DFT results

Crystal & Symmetry & System & experimental value & Theory & Result \\
\hline
Pt7In & Fm-3m & - & - & r²SCAN with the coupling to phonons & Sommerfeld coefficient γ in r2SCAN 35.12 mJ/(mol K²) \\
chalcopyrite zinc silicon arsenide & #122 & - & refractive index = 3.19 (chalcopyrite, at 10600 nm) & r²SCAN with independent particles and HSE06's gap, at long wavelengths & long-wave birefringence by independent particles 0.017; long-wave refractive index by independent particles 3.23 \\
GaBiO$_{3}$ & #54 & - & - & HSE06 & theoretical least direct gap 3.15 eV \\
Ir$_{2}$La$_{3}$O & #15 & - & - & r2SCAN & width of the hyperbolic range of photon energy 0.00 eV; chroma C* 3; lightness L* 71; redness a* 2; yellowness b* -3; least plasma energy over polarisations 1.72 eV \\
LiBS2 & I-42d & - & - & r2SCAN & formation energy -0.92 eV/atom \\
ZrSc$_{2}$N$_{3}$ & #164 & spin-orbit: if heavy & - & isotropic Eliashberg theory in r²SCAN & superconducting temperature by isotropic Eliashberg theory 0.6 K \\
ordered Mg$_{0.25}$Zn$_{0.75}$Te & #121 & - & - & r2SCAN & electron-phonon coupling λ with 0.1 holes per atom in r2SCAN 0.31; logarithmic mean energy of the phonons that couple with 0.1 holes per atom in r2SCAN 8.3 meV; superconducting temperature by anisotropic theory with 0.1 holes per atom in r2SCAN 0.0 K; superconducting temperature with 0.1 holes per atom in r2SCAN 0.0 K \\
spinel MgSc2Se4 & Fd-3m & - & - & r2SCAN & volume 24.9 Å³/atom \\
ordered BeTe$_{0.6}$Se$_{0.4}$ & #5 & temperature: 600, bands: hse06, carriers: holes, doping: 19 & - & r²SCAN's bands fitted to HSE06's (with spin-orbit coupling) & band gap of the bands used, in HSE06 with spin-orbit coupling 2.61 eV \\
PtTeCl2 & P-1 & - & - & r²SCAN+rVV10 & shear modulus 15 GPa; Young's modulus 38 GPa \\
Ba2Co(SeO3)3 & P-1 & - & - & r²SCAN+U & free path beyond which half of the heat is carried at 300 K by the Boltzmann equation in r2SCAN+U 17.7 nm; share of the heat-carrying phonons' scattering that is by four-phonon collisions at 300 K by the Boltzmann equation in r2SCAN+U 19.8 % \\
Mn2VO5 & Pnma & - & - & Meep, on r²SCAN+U with the gap of HSE06 & wire-grid extinction ratio at 248 nm 17.8 dB; wire-grid transmittance at 248 nm 56 % \\